DFT results

With HSE06, we obtain for NaBrF2 [R-3m] an electron effective mass of 0.77 m₀. Calculations on Pd2ScTe3 (palladium scandium telluride) [P-3m1] with PBEsol yield a density ρ of 7.663 g/cm3, an avg. NN distance rNN of 2.696 Å, a unit-cell parameter a of 8.570 Å, a c-axis length of 4.365 Å and an average distance from the Sc site to its 3 nearest neighbors of 2.841 Å. Calculations on Zr4AlSiC2 [P-6m2] with SevenNet-l3i5 (machine-learned potential) yield a lowest zone-center optical phonon frequency (negative if imaginary) of 70.70 cm⁻¹. Calculations on the Ti-Ga compound TiGa7 [Fm-3m] with PBEsol (remark: without LO-TO splitting) yield a highest optical phonon frequency at Γ of 210 cm⁻¹. With EAM (force field), we obtain for the Co-Pd-Ni compound Co3PdNi2 [P3m1] a bulk modulus B of 174 GPa. Calculations on RbMg2Zn2As3 (rubidium magnesium zinc arsenide) [P-4m2] with PET-OMat-S (machine-learned potential) yield a formation energy of -0.49 eV/atom. With LDA+U, we obtain for BaNiTe2O8 [R-3] (spins parallel) a maximum local spin moment of 1.694 μ_B. Calculations on NaBrF6 [R-3m] with HSE06 yield a calculated lowest direct bandgap of 5.019 eV. Calculations on SnPSe [Pnna] (-1% biaxial strain in the (001) plane) with rev-vdW-DF2 (remark: doubtful) yield a hole effective mass (harmonic mean over directions) of 0.478 m₀. Calculations on Ba2TlNbO6 (barium thallium niobium oxide) [R-3] (+1.6% uniaxial strain along [0001], other dimensions held) with TASK (remark: doubtful) yield a hole effective mass (harmonic mean over directions) of 0.706 m₀. Calculations on C5H4P2O3Se2 [P-1] with rVV10 (remark: doubtful: the cell isn't fully relaxed) yield a volume of 14.6 Å³ per atom. With MACE-MPA-0 (machine-learned potential), we obtain for In3Al3P2Sb3As [P1] a volume of 28.2 Å³ per atom. With r2SCAN-L, we obtain for Au3TaTe4 (gold tantalum telluride) [P-42m] a density of states N(E) averaged over approximately EF ± 0.2 eV of 0.084 states/eV per atom. With r2SCAN+D3(BJ), we obtain for InGa5Te3Se3 [Cm] (+1% biaxial strain in the (001) plane) a calculated lowest direct bandgap of 1.373 eV. With r2SCAN, we obtain for the Ba-Ga compound Ba4Ga [I4/m] a volume of 51.2 Å³ per atom. With HSE06, we obtain for Ga4Al2AsSb5 [C2] (+1% biaxial strain in the (001) plane, other dimensions held) an avg. NN distance rNN of 2.596 Å, a minimum distance from Sb to its nearest neighbors of 2.650 Å and a distance from antimony to the furthest atom in its first coordination sphere of 2.687 Å.